Calculated properties

Formula  Symmetry  Functional  Atomic volume [Å³ per atom]
monoclinic Sr2As2O2S3  C2/m, #12  r2SCAN+rVV10  19.9